First-principles data

Ca$_2$TiSnO$_6$ (Fm-3m) | DFT (LDA) | computed band gap E$_g$: 3.28 eV
Hf$_3$TaN$_4$ (Pmm2) | DFT (PBEsol) | volume: 11.1 Å³ per atom
ZrVB$_4$ (P6/mmm), 1 + 1 superlattice | SCAN | density of states N(E) averaged over approximately E$_F$ ± 0.4 eV: 0.312 states/eV per atom
Au$_6$BSn$_2$ (Fm-3m) | HSE12 | lowest zone-centre optic mode frequency (negative when imaginary): 30.05 cm⁻¹
chalcopyrite AgGaS2 (I-42d), +0.75% uniaxial strain along [001] | hybrid DFT (HSE06) | lowest zone-centre optic mode frequency (negative when imaginary): 40.95 cm⁻¹
Mg2CdO3 (C2/c) | DFT (r2SCAN) | average distance from the Cd site to its 6 nearest neighbors: 2.291 angstrom
Sn$_2$AsTe (R-3m) | DFT (LDA) (remark: doubtful) | average electron speed at the Fermi level: 7.315 10⁵ m/s
Ga$_2$Si$_4$O$_{11}$ (P-1) | rVV10 | K$_0$: 64 GPa
Co$_7$In (Fm-3m) | DFT (PBEsol) | lowest zone-centre optic mode frequency (negative when imaginary): 55.90 cm⁻¹
Rb2VCl3F (Immm) | hybrid DFT (HSE06) (remark: not the ground state) | volume: 25.7 Å³ per atom
In3GaP2Sb2 (Cm), at 1 GPa | hybrid DFT (HSE06) | computed band gap E$_g$: 0.41 eV
VMo$_2$S$_4$ (C2/m) | hybrid DFT (HSE06) (remark: not the ground state) | formation energy: -1.01 eV atom⁻¹
MgCdZn2S4 (P-42m) | DFT (r2SCAN) | lowest zone-centre optic mode frequency (negative when imaginary): 70.86 cm⁻¹ | average electronic part of the relative permittivity: 4.986 | n$_∞$ (orientational average): 2.233 | optical anisotropy Δn (n$_e$ − n$_o$): -0.001
Ba$_2$AgAuO$_4$ (C2/m), +1.12% shear strain between [100] and [001] | DFT (PBEsol) (remark: without LO-TO splitting) | highest phonon wavenumber at q = 0 (without LO–TO splitting): 558 cm⁻¹
Fr$_2$PbCl$_4$ (I4/mmm) | r2SCAN+SOC | formation energy: -1.83 eV atom⁻¹
MnFeInGa (Pmmm), -1% biaxial strain in the (010) plane | DFT (PBEsol) | magnetic moment per atom: 1.15 μB/atom
TaAu4 (I4/m) | DFT (PBEsol) | volume: 16.9 Å³ per atom
ZrAl3-type Pd$_3$In | hybrid DFT (HSE06) | volume: 16.0 Å³ per atom
half-Heusler MgPtSb (F-43m) | WC | density of states N(E) averaged over approximately E$_F$ ± 0.2 eV: 0.420 states/eV per atom | average electron speed at the Fermi level: 7.899 10⁵ m/s
Al7P2As3Sb2 (R3m) | PET-MAD-S 1.6 (machine-learned potential) (remark: without LO-TO splitting) | highest phonon wavenumber at q = 0 (without LO–TO splitting): 445 cm⁻¹
ZnAl$_2$SnO$_6$ (R3) | r2SCAN+D3(BJ)-ATM | hole effective mass (harmonic mean over directions): 2.005 m_0
ZnSe, +1.12% shear strain between [110] and [001] | DFT (r2SCAN) | E$_{strained}$ − E$_{unstrained}$: 0.363 meV/atom | shear stress: 0.457 GPa
Cs$_2$YSbTe$_4$ (P2/m) | DFT (LDA) | computed band gap E$_g$: 1.17 eV
RbO2Cl (Cmcm) | DFT (LDA) | computed band gap E$_g$: 1.89 eV